{"compound": "activated complex in the gas-phase reaction between HfI4 and HOSiH2OSiH2OH yielding Hf(OSiH2OSiH2OH)I3 and HI", "system": "singlet path, step 2 of 2; path: proton relay through the neighboring OH; second reactant: a molecular model of a pair of neighbouring silanols; surface modeled: silica", "method": "ωB97X-D3(BJ)", "Hf-O distance (bond that the reaction forms) [Å]": 1.91, "Hf-O Mayer bond order (bond that the reaction forms)": 1.07, "H-I distance (bond that the reaction forms) [Å]": 1.77, "H-I Mayer bond order (bond that the reaction forms)": 0.71, "H-O distance (bond that the reaction forms) [Å]": 0.98, "H-O Mayer bond order (bond that the reaction forms)": 0.88}
{"compound": "gas-phase reaction HfCp2Cl2 + HOSiH2OSiH2OH → Hf(OSiH2OSiH2OH)CpCl2 + CpH", "system": "second reactant: a molecular model of a pair of neighbouring silanols; surface modeled: silica", "method": "ωB97X-D3(BJ)", "Hf-O distance (new bond in the first product) [Å]": 1.93, "Hf-O Mayer bond order (new bond in the first product)": 1.03, "H-O distance (new bond in the first product) [Å]": 0.97, "H-O Mayer bond order (new bond in the first product)": 0.90, "Hirshfeld charge on the Hf in the first product [e]": 0.64, "H-C distance (new bond in the second product) [Å]": 1.11}
{"compound": "gas-phase reaction Hf(CH3O)3Cp + Si(O)(OSiH3)2 → Hf(OSi(OCH3)(OSiH3)2)(CH3O)2Cp", "system": "second reactant: a molecular model of a silanone, which is an Si=O; surface modeled: silica", "method": "ωB97X-D3(BJ)", "Hf-O distance (reacting bond in the first reactant) [Å]": 1.94, "Hf-O Mayer bond order (reacting bond in the first reactant)": 1.02, "Hirshfeld charge on the Hf in the first reactant [e]": 0.73}
{"compound": "transition state of the gas-phase reaction Hf(CH3O)(MeCp)2(CH3) + Si(NH2)4 → Hf(MeCp)2(CH3)(NH2) + Si(NH2)3(OCH3)", "system": "singlet path, step 1 of 2; second reactant: a molecular model of an amino group; surface modeled: silicon nitride", "method": "ωB97X-D3(BJ)", "Hf-O distance (bond that the reaction breaks) [Å]": 2.06, "Hf-O Mayer bond order (bond that the reaction breaks)": 0.69, "Si-N distance (bond that the reaction breaks) [Å]": 1.78, "Si-N Mayer bond order (bond that the reaction breaks)": 0.94, "Hf-N distance (bond that the reaction forms) [Å]": 2.56, "Hf-N Mayer bond order (bond that the reaction forms)": 0.36}
{"compound": "transition state in the aqueous cleavage of the Hf-O bond of Hf(OH)3-OSi(OH)3 (a cluster model of a silicate of Hf) by water", "system": "3 further explicit waters, in pure water, hydrolysis; at this point: Hf-O breaks", "method": "B3LYP-D4/C-PCM", "Hf-O distance (bond to the leaving group) [Å]": 3.164, "magnitude of the imaginary frequency [cm-1]": 65}
{"compound": "second intermediate in the aqueous cleavage of the Hf-O bond of Hf(OH)3-OTi(OH)3 (a cluster model of doped or mixed HfO2) by H2O2 (keeping its O-O bond)", "system": "3 further explicit waters, etchant at 1 mol/L, a path on which the metal first binds the new group; at this point: with the bond whole and a new group other than water on the metal", "method": "B3LYP-D4/C-PCM", "Hf-O distance (bond to the leaving group) [Å]": 2.249}
{"compound": "the gas-phase reaction Hf(CH3)2Cp2 + SiH3OH → Hf(OSiH3)(CH3)2Cp + CpH", "system": "second reactant: a molecular model of a lone silanol, in its smallest model; surface modeled: silica", "method": "ωB97X-D3(BJ)", "Hf-O distance (new bond in the first product) [Å]": 1.95, "Hf-O Mayer bond order (new bond in the first product)": 0.97, "Hirshfeld charge on the Hf in the first product [e]": 0.69, "H-C distance (new bond in the second product) [Å]": 1.11, "H-C Mayer bond order (new bond in the second product)": 0.92}
{"compound": "gaseous Hf(OH)3", "method": "PBE0-D3(BJ)", "Hf-O distance (centre to ligand) [Å]": 1.916, "intrinsic atomic orbital charge on the central Hf [e]": 1.21, "Bader charge on the central Hf [e]": 2.12}
{"compound": "the gas-phase reaction HfCpCl3 + Si(OCH3)(OSiH3)3 → Hf(CH3O)Cl3 + Si(OSiH3)3(cyclo[CHCHCHCHCH])", "system": "second reactant: a molecular model of a methoxy group; surface modeled: silica", "method": "ωB97X-D3(BJ)", "Hf-O distance (new bond in the first product) [Å]": 1.87, "Hf-O Mayer bond order (new bond in the first product)": 1.17, "Hirshfeld charge on the Hf in the first product [e]": 0.71, "Si-C distance (new bond in the second product) [Å]": 1.87, "Si-C Mayer bond order (new bond in the second product)": 0.98, "Hirshfeld charge on the Si at the reaction site in the second product [e]": 0.56}
{"compound": "gaseous Hf(OMe)3(SH)", "method": "PBE0-D3(BJ)", "Hf-O distance (centre to ligand) [Å]": 1.902, "Hf-S distance (centre to ligand) [Å]": 2.470, "intrinsic atomic orbital charge on the central Hf [e]": 1.47, "Bader charge on the central Hf [e]": 2.58}
{"compound": "gas-phase reaction Hf(CH3O)(MeCp)2(CH3) + C6H5OH → Hf(OC6H5)(CH3O)(MeCp)(CH3) + MeCpH", "system": "second reactant: a molecular model of a phenolic hydroxyl; surface modeled: an oxidised carbon mask, or a resist; MeCpH: 1-methylcyclopentadiene", "method": "ωB97X-D3(BJ)", "Hf-O distance (new bond in the first product) [Å]": 1.97, "Hf-O Mayer bond order (new bond in the first product)": 0.94, "Hirshfeld charge on the Hf in the first product [e]": 0.69, "H-C distance (new bond in the second product) [Å]": 1.11, "H-C Mayer bond order (new bond in the second product)": 0.92}
{"compound": "the transition state of the gas-phase reaction HfCp2Cl2 + HOSiH2OSiH2OH → Hf(OSiH2OSiH2OH)CpCl2 + CpH", "system": "singlet path, step 2 of 2; path: direct proton transfer from the second OH; second reactant: a molecular model of a pair of neighbouring silanols; surface modeled: silica", "method": "ωB97X-D3(BJ)", "Hf-O distance (bond that the reaction forms) [Å]": 2.21, "Hf-O Mayer bond order (bond that the reaction forms)": 0.51, "H-C distance (bond that the reaction forms) [Å]": 1.10, "H-C Mayer bond order (bond that the reaction forms)": 0.91, "H-O distance (bond that the reaction forms) [Å]": 1.21, "H-O Mayer bond order (bond that the reaction forms)": 0.43}
{"compound": "the transition state in the aqueous cleavage of the Hf-O bond of Hf(OH)3-OZr(OH)3 (a cluster model of doped or mixed HfO2) by acid hydrolysis with H3O⁺", "system": "3 further explicit waters, etchant at 1 mol/L, hydrolysis; at this point: Hf-O breaks", "method": "B3LYP-D4/C-PCM", "Hf-O distance (bond to the leaving group) [Å]": 3.148, "magnitude of the imaginary frequency [cm-1]": 132}
{"compound": "first intermediate in the aqueous cleavage of the Hf-O bond of Hf(OH)3-OHf(OH)3 (a cluster model of HfO2) by F⁻", "system": "no further explicit waters, etchant at 1 mol/L, a path on which the metal first binds the new group; at this point: with the bond whole and a new group other than water on the metal", "method": "B3LYP-D4/C-PCM", "Hf-O distance (bond to the leaving group) [Å]": 2.016, "Hf-F distance (new bond) [Å]": 2.040, "angle between the new bond and the bond to the leaving group [degrees]": 93}
{"compound": "first intermediate in the aqueous cleavage of the Hf-O bond of Hf(OH)3-OHf(OH)3 (a cluster model of HfO2) by two HF", "system": "3 further explicit waters, etchant at 1 mol/L, its parts already together, a path on which the metal first binds the new group; at this point: with the bond whole and a new group other than water on the metal", "method": "B3LYP-D4/C-PCM", "Hf-O distance (bond to the leaving group) [Å]": 2.201, "Hf-F distance (new bond) [Å]": 2.025, "angle between the new bond and the bond to the leaving group [degrees]": 84}
{"compound": "second transition state in the aqueous cleavage of the Hf-O bond of Hf(OH)3-OAl(OH)2(H2O) (a cluster model of doped or mixed HfO2) by H3PO4", "system": "3 further explicit waters, etchant at 1 mol/L, a path on which the metal first binds the new group; at this point: H transfer", "method": "B3LYP-D4/C-PCM", "Hf-O distance (bond to the leaving group) [Å]": 2.142, "magnitude of the imaginary frequency [cm-1]": 38}